Calculated properties

BiSbTe3 (No. 12), sheet, 1 layer thick / HSE06 / computed minimum direct energy gap: 1.429 eV
MgGe5O6, sheet / HSE06 (remark: doubtful) / electron affinity (EA): 2.80 eV
BP (No. 187), neutral B self-interstitial (B(i)), supercell of 36 atoms, under phosphorus-rich conditions / rSCAN (remark: doubtful: it includes the strain energy of another functional's geometry) / E_form: 3.05 eV
RbNaLi2O2 (Pmn21), (100) surface, 5.2 Å film / SCAN / electron affinity (EA): 1.05 eV